crystal	space group	system	functional	volume [Å³/atom]
AgCuHgSnS$_{4}$	#82	+1% isotropic strain within the (100) plane	HSE06	23.3
YHfGa$_{6}$	#123	-	SOGGA	17.3